Computed values

## Al2Au (space group Fm-3m, #225), Ir dopant on an Au site (Ir_{Au}), element-rich limits at μ_i = μ_i(pure element) or where a vacancy formation energy reaches zero, other compounds neglected
RPBE on r²SCAN geometries results
remark: not checked against measurements
heat of solution of bulk iridium at the Au-rich limit: -1.21 eV
heat of solution of bulk iridium at the Al-rich limit: -2.47 eV

## a single Ag adatom on Ge(100)-(2×1), with one H on each dimer atom
r²SCAN+rVV10 results
remark: this method missed its lab check on barriers; it lies within the top layers, so is no ordinary adatom; may depend on the cell and k-mesh
E_a for hopping along the fast-diffusion direction: 0.149 eV

## N on C's site with added H near the interface of nitrided SiO2 on the polar faces of 4H-SiC, 6.4 Å into the 4H-SiC from interface 1, the Si face, (0001), of 4H-SiC against nitrided SiO2
HISS results
remark: one site in one model; its depth differs with its charge; not checked against measurements
E_b(H) (free-atom reference, E_F = E_V of 4H-SiC, positive if bound): 1.43 eV

## Al3Ta (space group I4/mmm, #139), TiAl3-type (D022) structure, pulled in tension along [100] under a constant hydrostatic pressure of 4 GPa, other stresses allowed to relax, with stress and strain zeroed at the pressurized state
r2SCAN meta-GGA results
remark: past the first instability in r2SCAN
smallest Christoffel matrix eigenvalue ρv² over all directions at 13.8% tensile strain: 19.9 GPa